Computed values

1. hydroxylated monoclinic HfO2(001), with 7.6 bridging OH per nm², then modified (OH replaced by F: 5.7 per nm²), recoil ejection of HfF from the surface, kick along the outward normal to the group HfF as a whole with ligands that it shared with its neighbours, which has 4 Hf-O, 1 Hf-F and 1 F-Hf bonds to the surface and whose Hf lies 1.16 Å below the highest atom, 1.06 nm² cell at 0 K: HSE06 on r²SCAN geometries (remark: not checked against measurements) energy required to fully detach neutral HfF without re-optimisation of either fragment 20.48 eV
2. initially clean Mo(100) with 5.1 S atoms added per nm², recoil ejection of Mo from the surface, outward normal recoil of Mo (9 Mo-Mo, 2 Mo-S surface bonds, depth 1.06 Å below the top atom), cell area 0.79 nm², 0 K: r²SCAN (remark: this method missed its lab check on differences between elements' cohesive energies) ΔE for removal of neutral Mo to infinity (all atoms frozen) 6.43 eV
3. (2×1)-reconstructed Si0.5Ge0.5(100) surface with one H bonded to each dimer atom and 4.9 HF per nm² added afterward, recoil ejection of H from the surface, T = 0 K, cell area A = 1.22 nm², outward recoil ⊥ surface, H bound to 1 surface Ge, height −0.91 Å relative to the topmost atom: PBEsol on r²SCAN geometries (remark: not checked against measurements) ΔE for removal of neutral H to infinity (all atoms frozen) 3.45 eV
4. F-modified H-Si(110) (originally one H on each top Si, 7.2 F/nm² in place of H), recoil ejection of F from the surface, T = 0 K, cell area A = 1.25 nm², outward recoil ⊥ surface, F bound to 1 surface Si, height −0.03 Å relative to the topmost atom: PBEsol on r²SCAN geometries (remark: the same calculation in r2SCAN missed its lab check on differences between elements' cohesive energies) ΔE for removal of neutral F to infinity (all atoms frozen) 6.02 eV